gaseous Ir(allyl)(CO)3, name: (allyl)tricarbonyliridium by ωB97X-D3(BJ) -> length of the shortest bond between central Ir and ligand C 1.924 Å, maximum centre-to-ligand Ir–C distance 2.187 Å, smallest ∠(C–Ir–C) 95 °, largest ∠C–Ir–C 107 °, smallest C-Ir-allyl angle 107 degrees, largest C-Ir-allyl angle 120 degrees
single Ru adatom on the W_0.75Co_0.25 top layer of W(110) by RPBE (remark: not checked against measurements; the added element's arrangement is assumed) -> E_a for hopping along the fast-diffusion direction 0.870 eV